Computed values

| Formula | Space group | Case | Method | Remark | Result |
|---|---|---|---|---|---|
| AsGa4InP4 | Imm2, #44 | Sn_{Ga} defect (site 3 of 4), substituted fraction x = 1/12 | r²SCAN | - | unit cell dimension a 4.006 Å; b 3.963 Å; c 28.13 Å; average of the 4 shortest interatomic distances from the doping site 2.602 Å; volume change per atom 2.529 % |
| AlAs6In5 | P-1, #2 | neutral In_{Al} defect, periodic cell with 48 atoms | r2SCAN+rVV10 | - | DOS within ~0.4 eV of EF 0.462 states/eV per atom |
| Al2B4N5P | R3, #146 | 2D form, 2-layer | HSE06+D3 | - | ⟨dNN⟩ 1.555 Å; vertical height h between the lowest and highest atoms 10.09 Å; mean interlayer distance 6.577 Å |
| C3NP2RhSr3 | Pm, #6 | - | CAM-B3LYP | - | calculated VBM–CBM gap 2.7 eV |
| In4AlAs5 | I-4 | (100) surface, 19.0 Å film | HSE | - | E_vac − E_CBM 3.5 eV |
| CFeLaN(100) slab | P4/nmm, #129 | film 9.0 angstroms in thickness | r²SCAN | - | DOS within ~0.2 eV of EF 0.427 states/eV per atom |
| CdZnS2 | Cm | (010) surface, 7.9 Å film | GGA-PBEsol | - | valence band maximum below the vacuum level 6.0 eV |
| L12-ordered Fe3Pt | - | Sb_{Fe} defect, substituted fraction x = 1/24 | r²SCAN | doubtful: the cells may differ in a second way, such as a distortion that only some of them made, so their differences needn't come from the stated change | ΔE_sub 0.3 eV |
| Nb3Se8W | Cm, #8 | 2D form, 1 layer thick | vdW-DF2 | - | DOS within ~0.2 eV of EF 0.584 states/eV per atom |
| CoGe2Ir(110) slab | P4/mmm, #123 | film 8.2 angstroms in thickness | vdW-DF2 | - | DOS within ~0.2 eV of EF 0.694 states/eV per atom; largest atomic spin magnetic moment 0.000 μB |
| BrCl2MnRb | I4/mcm, #140 | neutral V_{Rb} defect, periodic cell with 40 atoms | TASK | doubtful: the moment doesn't fit the electron count, so bands are partly filled on this k-mesh | M_tot per cell 0.507 μB; largest atomic spin magnetic moment 4.584 μB |
| Nb6RhW(100) slab | I4/mmm, #139 | film 11.4 angstroms in thickness | r²SCAN | - | surface energy γ 2.5 J/m^2 |
| Br6CdV2 | - | neutral v_{Br} defect (next to 1 Cd and 2 V) in a sheet, periodic cell with 27 atoms | HISS | not the ground state; doubtful | valence band maximum below the vacuum level 7.1 eV |
| MoTa5W4(101) slab | P4/mmm, #123 | film 12.6 angstroms in thickness | r²SCAN | - | vacuum work function 4.0 eV |
| InNi2Sc2 | - | slab cut parallel to the (100) plane, approximately 7 Å thick, indexed in the ordered unit cell, with Pd on the outermost Ni sites | vdW-DF2 | - | DOS within ~0.2 eV of EF 0.827 states/eV per atom |
| Ga2SeTe | P-1, #2 | Cd_{Ga} defect (site 3 of 4), substituted fraction x = 1/16 | rVV10 | doubtful | M_tot per cell 0.427 μB; largest atomic spin magnetic moment 0.026 μB |
| GaIn3SeTe3 | P1, #1 | - | DFT-LDA | - | DOS within ~0.4 eV of EF 0.409 states/eV per atom |
| FeNi3(100) slab | P4/nmm, #129 | film 4.9 angstroms in thickness | SOGGA | - | calculated VBM–CBM gap 0.0 eV |
| Al2SiZr(100) slab | I4/mmm, #139 | film 9.6 angstroms in thickness | HSE | - | DOS within ~0.2 eV of EF 0.230 states/eV per atom |
| Hf2Zr2TiSe10 | Cm | sheet, 2 layers | r2SCAN+D3(BJ) | - | E_vac − E_CBM 5.4 eV |
| HfNi2Si2 | P4/nmm | (100) surface, 5.5 Å film | DFT-LDA | - | DOS within ~0.2 eV of EF 0.655 states/eV per atom |
| Au3In3S3Te2Se | Cm | - | HSE | - | calculated VBM–CBM gap 0.0 eV |
| AgCu7 | Cmmm, #65 | - | r²SCAN | - | unit cell dimension a 5.210 Å; b 10.35 Å; c 3.619 Å |
| Mo2P3As | Cm | (010) surface, 6.3 Å film | HSE | - | calculated VBM–CBM gap 0.0 eV |